According to r²SCAN+D4+SOC, As2Cd2PSbSi2 [C2, No. 5] has a volume of 24.4 Å³/atom.